We ran hybrid DFT (HSE06) on a substitutional Pd impurity at the Cu site (PdCu) (site 2 of 3) in MoCu$_{5}$ in P4/mmm (site fraction 1/45) (remark: doubtful) and found that its DOS within ~0.4 eV of E$_{F}$ is 0.393 states/eV per atom.